r²SCAN run on amorphous InGaZnO4 with a low mass density of 5.53 g cm⁻³, metal with a share of the trapped electrons at an O vacancy (charge 0) (remark: such values missed their lab check, which had only other elements; a learned potential made the glass; some sites may ionize in a larger cell; some sites include a lasting rearrangement of the glass) finished: ¹¹⁵In C_Q magnitude (mean of the 3 sites with 5 O neighbors) = 226 MHz